First-principles data

We ran r²SCAN+rVV10 on the etch step (*Ge)2(*GeH)Ge(OH) + HF(g) + HF(g) → (*Ge)2(*GeH)GeF + HF(g) + H2O(g) (HF replacing OH, with a second HF as the proton's relay) on germanium (100)-(2×1) surface whose dimers each carry one OH and one H, with OH always on the same side of the row (Ge with initial-state bonds to O at 1.80 Å and to Ge at 2.44, 2.45 and 2.52 Å, 1.80 Å bond cleaving, in a 1.28 nm² cell) and found that its new Ge-F bond length in the product is 1.77 angstrom.
We ran HSE06 on an interstitial N atom (N_i) in bixbyite In2O3 [Ia-3, cubic] (charge +2, spin 1/2, about C1 symmetry, nucleus: In with 6 O at 2.10 to 2.27 Å, 2.85 Å from the atom with the most spin) (remark: the isotropic part lacks core polarization) and found that its ¹¹⁵In isotropic hyperfine constant is 65.0 MHz and its ¹¹⁵In anisotropic HF coupling A_aniso (A∥ = A_iso + 2A_aniso) is 2.64 MHz.
When the dissociation of adsorbed Al(CH2CHCH2)(C2H5) into adsorbed Al(CH2CHCH2) and C2H5 on the Al-terminated Ni2Al3(10-11) surface is calculated with rev-vdW-DF2 (remark: this method missed its lab check; the saddle has no imaginary mode on a rigid slab; the barrier may be too low, as DFT didn't follow the whole path), the activation energy from the adsorbed reactant is 0.86 eV.
We ran PBE0-D3(BJ)/SMD//B3LYP-D4 on Si–O bond cleavage in Si(OH)3-OH by H2O in the aqueous phase (1 additional explicit water molecule(s), neat water, associative pathway) (remark: this method missed its lab check) and found that its ΔG_RC relative to isolated reactants (T = 25 °C) is 8.5 kJ mol⁻¹, its relative Gibbs energy of TS1 (Si-O formation, 25 °C, separated reactants taken as zero) is 68.0 kJ mol⁻¹, its ΔG(separated reactants → intermediate adduct) at 25 °C is 63.5 kJ mol⁻¹, its free energy of the second transition state (Si–O bond breaking and 2 hydrogen transfers) with respect to the isolated reactants at 25 °C is 101.8 kJ mol⁻¹ and its G_rel of the product complex (25 °C, reference: infinitely separated reactants) is 8.7 kJ mol⁻¹.
We ran HSE06//r²SCAN+rVV10 on the clean (10-10) surface of GaN following HBr adsorption to a coverage of 2.0 molecules/nm² (simulation cell with a 0.99 nm² cross-section parallel to the surface) and found that its vacuum level shift relative to the unmodified surface, referenced to the electrostatic potential deep in the slab is 0.84 eV.
When the reaction Ir(EtCp)(cod)* + H* → Ir(cod)* + EtCpH* on Ir(211) (EtCpH: 1-ethylcyclopentadiene, cod: 1,5-cyclooctadiene) is calculated with harmonic transition-state theory on r²SCAN+rVV10//rev-vdW-DF2 (remark: the same calculation in rev-vdW-DF2 missed its lab check on barriers; the saddle is only one stage's, and another may be higher; the barrier may be far too high, as the path may not begin at the reactant's lowest pose; DFT didn't follow the whole path), the base-10 logarithm of the per-site reverse rate constant in s⁻¹ at 300 °C and unit coverages is -11.9.
We ran ωB97M-V//ωB97X-D3(BJ) on the gas-phase dissociation Pt(MeCp)Me2(NH2) → Pt(MeCp)Me(NH2) + CH3 (remark: not checked against measurements) and found that its ΔE_diss(0 K) is 1.87 eV.
We ran r²SCAN on ZrO2 (polar orthorhombic Pca2₁) doped with Nd on 6.25% of the cation sublattice and charge-balanced by vacancies on 1.56% of O sites (biaxially strained (-2%) (001) film, one Zr30Nd2O63 special quasi-random supercell, monodomain state, direction 1 the long axis and direction 3 the polar axis, with P measured from fluorite) (remark: not checked against measurements) and found that its e33 piezoelectric coefficient is -0.95 C/m2, its e31 piezoelectric coefficient is -0.90 C/m2, its e32 piezoelectric coefficient is -2.04 C/m2, its e15 piezoelectric coefficient is -0.07 C/m2 and its e24 piezoelectric coefficient is 0.84 C/m2.
When a single Hf adatom at an A step (with a square microfacet) of Pd(111) is calculated with GGA-PBEsol (remark: the adatom is metastable, as it's lower once it enters or rearranges the surface), the adatom energy at the step bottom relative to the terrace is -1.440 eV.
When the B-vacancy pair (B_Ga–V_Ga) in ZB GaAs (charge 0, spin 3/2, about Cs symmetry, nucleus: B with 4 As at 2.13 to 2.16 Å, part of the defect, 2.13 Å from the atom with the most spin) is calculated with HSE06 (remark: the ground state is unsure; in a test radical the isotropic part was over 25% off the all-electron value), the ¹¹B isotropic HFCC is -2.22 MHz and the A_dip(¹¹B) (A∥ = A_iso + 2A_dip) is 0.56 MHz.
When the reaction Mo((CH3)3CN)2(N(CH3)2)2* → Mo(CH3C(CH2)(CH3)N)((CH3)3CN)(N(CH3)2)2* + H* on Si-terminated tetragonal MoSi2(112) precovered with 4.8 H per nm² (1.65 nm² of surface per periodic cell) is calculated with optB88-vdW//rev-vdW-DF2 (remark: the same calculation in rev-vdW-DF2 missed its lab check on clean surfaces' barriers; it binds differently on the clean surface), the transition-state destabilisation relative to the clean surface, both energies referenced to the gas (positive = less stable) is 0.16 eV.
When an O atom (bonded to 2 In and 2 Zn; 3.71 Å from the defect) at an O vacancy with one H 2.7 Å away (charge -1; as H on metal; the missing O was bonded to 1 In and 2 Zn; the metals nearest to the vacant site are Zn at 1.2 Å, Zn at 1.8 Å, In at 2.3 Å, Ga at 2.9 Å and Ga at 2.9 Å) in amorphous InGaZnO4 is calculated with r²SCAN (remark: not checked against measurements; a learned potential made the glass; metals trap two of the electrons, and in HSE06 such forms are almost never as stable as charge +1; without the cell's charged background, about 0.2 eV higher per unit of positive charge; with the core hole its sign may differ), the initial-state ΔBE(O 1s) vs. the O mean in the defect-free film is -0.25 eV and the O 1s BE shift (initial state only, same atom, defective minus pristine) is -0.01 eV.
When W on C's site in Si2CN4 [Aea2] is calculated with DD-RSH-CAM, the nearest-neighbour distance d_NN of W (neighbour: N), charge +2 is 1.71 angstrom, the off-centre displacement of the W atom at charge +2 is 1.20 angstrom, the nearest-neighbour distance d_NN of W (neighbour: N), charge +1 is 1.73 angstrom, the off-centre displacement of the W atom at charge +1 is 1.15 angstrom, the nearest-neighbour distance d_NN of W (neighbour: N), charge -1 is 1.76 angstrom and the off-centre displacement of the W atom at charge -1 is 1.21 angstrom.
When a Zn atom (bonded to 5 O; 3.30 Å from the defect) at an O vacancy (charge 0; the missing O was bonded to 2 Ga and 1 Zn; nearest metals Zn at 1.5 Å, Ga at 1.8 Å, Ga at 2.1 Å, Zn at 3.1 Å and Zn at 3.3 Å) in amorphous In-Ga-Zn oxide (In:Ga:Zn = 1:1:2) is calculated with r²SCAN (remark: such values missed their lab check; a learned potential made the glass; includes a lasting rearrangement of the glass), the C_Q(⁶⁷Zn) is 27.2 MHz and the quadrupolar asymmetry parameter η_Q is 0.57.
When orthorhombic antipolar Hf0.75Zr0.25O2 (space group No. 61, Pbca) containing scandium on 12.5% of its cation sites and charge-balancing oxygen vacancies on 3.12% of its O sites (0 GPa, Hf21Zr7Sc4O62 quasirandom supercell, single configuration) is calculated with r²SCAN+rVV10 (remark: not checked against measurements), the theoretical band-gap energy (counting any defect levels) is 4.13 eV.
We ran r²SCAN on Ir on Ru's site at the coherent twin boundary on (111) in Ru [Fm-3m] (remark: not checked against measurements) and found that its E_seg at the site nearest the fault plane, negative for binding is 0.148 eV and its E_seg at the most stable site near the fault, negative for binding is 0.005 eV.